Computed values

AuInGa2 (P4/mmm) (on the lattice of AuInSn2) was studied in DFT-PBEsol (remark: doubtful), where its average electron speed at the Fermi level equals 8.273 10⁵ m/s.

Within rSCAN, CuSr (#166) (remark: doubtful) is found to have an average electron speed at the Fermi level of 4.684 10⁵ m/s.

Within rev-vdW-DF2, AuCa2B (#160) (using the Ca2IrB cell parameters) (remark: doubtful) is found to have an average electron speed at the Fermi level of 3.773 10⁵ m/s.

GaYLa2 (#123) was studied in HSE12+SOC, where its average electron speed at the Fermi level equals 3.981 10⁵ m/s.

Within AM05, Li2In (I4/mmm) (on the lattice of Mg2In) (remark: doubtful) is found to have an average electron speed at the Fermi level of 8.956 10⁵ m/s.

Within MS-B86bl, AuNb (#51) (remark: doubtful) is found to have an average electron speed at the Fermi level of 4.251 10⁵ m/s.

Within optB88-vdW, AgCuSr (#187) (remark: doubtful) is found to have an average electron speed at the Fermi level of 6.843 10⁵ m/s.

Zn2CdMg (#139) was studied in SCAN (remark: doubtful), where its average electron speed at the Fermi level equals 12.03 10⁵ m/s.